crystal, system, method, remark, "change in transition-state energy from the clean surface, with both energies relative to the gas [eV]"
reaction N2H4* → 2 NH2* on Ru(0001) precovered with 1.3 dmpd per nm², "1.59 nm² cell, dmpd: 2,4-dimethylpentadienyl", rev-vdW-DF2, this method missed its lab check on clean surfaces' barriers; the clean surface's cell may differ in width, 0.29
the reaction Rh(CH2CHCHCH2)(Cp)* → Rh(CH2CHCCH2)(Cp)* + H* on Rh(111) precovered with 12.7 H per nm², 1.57 nm² cell, optB88-vdW//rev-vdW-DF2, "the same calculation in rev-vdW-DF2 missed its lab check on clean surfaces' barriers; the barrier may be too high, as the path starts above the reactants' lowest state; it binds differently on the clean surface", 1.78
"loss of one H atom from adsorbed CH3CH2I to the Mo(110) surface, leaving CH2CH2I* and H*, at a CH2CHCHCH2 precoverage of 1.8 per nm²", cell cross-section 1.12 nm^2, r²SCAN+rVV10//rev-vdW-DF2, the same calculation in rev-vdW-DF2 missed its lab check on clean surfaces' barriers; the layer has a lower arrangement that the search missed; the clean surface's value is doubtful; the saddle is mainly another motion than the bond's breaking; further bonds break past the saddle, 0.23
formation of Ir(CH2CHCH2)2* and CH2CHCH2* from Ir(CH2CHCH2)3* on iridium (111) precovered with CH3C at an areal density of 3.7 × 10¹⁴ cm⁻², cell cross-section 1.61 nm^2, optB88-vdW//rev-vdW-DF2, the same calculation in rev-vdW-DF2 missed its lab check on clean surfaces' barriers; it binds differently on the clean surface; the clean surface's cell may differ in width; the clean surface's value is doubtful, 1.41